r2SCAN gives cubic InHgPd2 (Fm-3m) a mismatch between the filled Pd d states and copper's of 0.09 eV.